Simulation summary

[HSE06-D3(BJ) on r²SCAN+rVV10 geometries] monolayer of HfSe2 atop a polar Al2Se3 monolayer isostructural with α-In2Se3, cells: 1×1 on 1×1, strained to fit: polar layer, polar-layer dipole: from away (initial) to toward HfSe2 (final) (remark: not checked against measurements): change in total energy per unit area = 0.94 meV/Å^2, change in electrostatic potential difference (top vacuum minus bottom vacuum) = 3.891 V